{"compound": "monoclinic HfO2", "space_group": "P21/c", "system": "complex of oxygen-site sulfur and hafnium-site lutetium (SO–LuHf), charge 0, spin 1/2, on the O site with 3 Hf at a mean 2.08 Å, about C1 symmetry, nucleus: O with 3 Hf at 2.12 to 2.24 Å and 1 Lu at 2.29 Å, 2.89 Å from the atom with the most spin", "method": "PBEsol on HSE06 geometries", "remark": "this charge is never the stable one", "isotropic ¹⁷O hyperfine coupling a [MHz]": -12.2, "axial ¹⁷O hyperfine coupling b (A∥ = a + 2b) [MHz]": -7.08, "quadrupole coupling eQVzz/h of ¹⁷O [MHz]": 0.36, "net spin on the atom (in its Voronoi cell) [electrons]": 0.049}